Calculated properties

With r2SCAN, we obtain for infinite-layer SrCuO2 (P4/mmm) a DOS at EF of 0.051 per eV per atom.
Calculations on KFeUS₃ (Cmcm) with r2SCAN yield a ⟨q_Bader⟩(K) of 0.84 e, a ⟨q_Bader⟩(Fe) of 0.78 e, a ⟨q_Bader⟩(U) of 1.96 e and a ⟨q_Bader⟩(S) of -1.19 e.
With r2SCAN+rVV10, we obtain for In2Pa2Se5 (Cmce) a shortest Pa–Se bond length of 2.87 Å and a shortest In–Se bond length of 3.18 Å.
Calculations on KNaAg₂Se₂ (P-3m1) with HSE06 yield a calculated minimum direct energy gap of 0.99 eV and a bandgap calculated with spin–orbit coupling (SOC) of 0.95 eV.
With r2SCAN, we obtain for L10 FeNi a reflectance at a wavelength of 450 nm of 57 %, a reflectance at a wavelength of 550 nm of 63 %, a reflectance at a wavelength of 633 nm of 63 % and a reflectance at a wavelength of 650 nm of 62 %.
With r2SCAN, we obtain for KNbO₃ (potassium niobate) (Amm2) a ∂Eg/∂p of -42.3 meV/GPa, a calculated ∂Eg/∂(ln V) of 5.08 eV, a calculated derivative of the smallest direct gap with respect to ln V of 6.02 eV and a K of 120 GPa. In experiments on KNbO3 (Amm2), the bulk modulus is 143 GPa (orthorhombic, 300 K, isothermal, Murnaghan fit to 12 GPa, high-pressure X-ray diffraction).
With r2SCAN, we obtain for La₂Ir₄SnGe₃ (P-4m2) an E_f of -0.81 eV per atom.
With r2SCAN+rVV10, we obtain for the 119Sn Mössbauer spectrum of BaCa₂SnBr₈ (P2/m) a δ(Sn) relative to CaSnO₃ or SnO₂ of 4.25 mm/s, a QS(Sn) of -0.26 mm/s, a principal EFG component Vzz at the Sn site of 3.07 ×10²¹ V/m² and an asymmetry parameter η of the Sn EFG tensor of 0.28.
Calculations on Y₅NiAg₄ (P4/mmm) with r2SCAN yield an elastic constant C11 of 113 GPa, an elastic constant C12 of 52.3 GPa, an elastic constant C13 of 58.6 GPa, an elastic constant C33 of 109 GPa, an elastic constant C44 of 29.6 GPa and an elastic constant C66 of 31.3 GPa.
With r2SCAN, we obtain for UFe3B2 (P6/mmm) a calculated E_gap of 0.00 eV.
Calculations on TlCoSbCl₆ (P312) with r2SCAN+U+rVV10 yield a calculated E_gap of 2.35 eV.
With r2SCAN+rVV10, we obtain for LaYSb (P4/nmm) a worst-axis resistivity scaling figure of merit ρ0 × λ of 78.4 ×10⁻¹⁶ Ω m² and a spin polarization of the current of 8 %.